| formula | space group | case | theory | result | lab value |
|---|---|---|---|---|---|
| ZrSiO4 (zirconium orthosilicate) | #141 | - | AFQMC on the volume (against r2SCAN) | relative change in cell volume on going from DFT to auxiliary-field QMC -0.9 % | - |
| β-iron sesquioxide | - | - | r2SCAN+U | stabilisation energy of the lowest-energy order found (collinear or non-collinear) with respect to the candidate's own magnetic order 0.0 meV per magnetic atom; energy gain of noncollinear order at fixed geometry 4.2 meV per magnetic atom; energy gain of noncollinear order over the lowest collinear state 0.0 meV per magnetic atom; energy lowering from the most stable planar or collinear to a non-coplanar spin structure 0.0 meV per magnetic atom; energy of the FM state above the lowest magnetic order (collinear or noncollinear) 126 meV per magnetic atom; net magnetization μ₀M with unconstrained spin directions 0.00 T | - |
| GeF4 (germanium(IV) fluoride) | #64 | no spin | r2SCAN+rVV10 | crystal density 4.34 g/cm3; cohesive energy (E_coh) 4.08 eV atom⁻¹ | GeF4 (phase not stated): density = 3.148 g/cm³ (78 K) |
| Fe5Pd | #67 | - | r2SCAN meta-GGA | V/N 12.5 Å^3/atom | - |
| TcCCl7 | P-1 | - | r2SCAN+rVV10 | theoretical minimum direct band gap 1.69 eV | - |
| Li2Mn4FeAlO8 | #9 | - | r2SCAN+U | max. atomic moment 4.01 μB; saturation magnetization 0.00 T; E(lowest non-FM order) − E(FM) -139 meV per magnetic atom | - |
| Ti3Co20B6 | #225 | (111) face | r2SCAN meta-GGA | E_surf 2.63 J/m² | - |
| delafossite copper gallium oxide | #166 | - | r2SCAN+U+rVV10 | modulus of elasticity in shear 63 GPa; E-modulus 168 GPa | - |
| Ti3VC4 | Cmmm | - | r2SCAN meta-GGA | bulk modulus B_0 278 GPa | - |
| BaBiCuF7 | P4/nmm | - | r2SCAN meta-GGA | V/N 14.4 Å^3/atom | - |
| LuVRu4Sn2 | #123 | (312) face | r2SCAN meta-GGA | vacuum work function 4.01 eV | - |
| MgPdV2O6 | P-1 | - | r2SCAN+U | max. atomic moment 0.73 μB; saturation magnetization 0.00 T | - |